formula, method, Ti-N distance (new bond in the first product) [Å], Ti-N Mayer bond order (new bond in the first product), Hirshfeld charge on the Ti in the first product [e], Si-Cl distance (new bond in the second product) [Å], Si-Cl Mayer bond order (new bond in the second product), Hirshfeld charge on the Si in the second product [e]
gas-phase ligand exchange Ti(N(CH3)2)2Cl2 + SiH3N(CH3)2 → Ti(N(CH3)2)3Cl + SiH3Cl, ωB97X-D3(BJ), 1.86, 1.06, 0.45, 2.05, 1.13, 0.34